First-principles data

formula, case, functional, remark, log10 of the uptake rate on oxidised W over that on SiO2 (250 °C)
"native tungsten oxide, modeled as amorphous WO₃ with 4.1 OH groups per nm², relative to amorphous SiO₂ with 4.1 OH groups per nm²", "initial uptake of MoCl5 after the inhibitor bis(dimethylamino)dimethylsilane (100 Pa; a layer with a one-molecule gap in each cell wherever it stays), partial pressure of the precursor: 10 Pa", transition-state theory on HSE06-D3(BJ)//r2SCAN+rVV10 (no better than guessing on published processes), "r2SCAN+rVV10 missed its lab check on sticking probabilities; first steps on ideal surfaces, not a film's selectivity; one patch of a glass that a learned potential made; the slab has a lower form; this approach missed its lab check on selectivity; uptake on oxidised W is rough", 5.3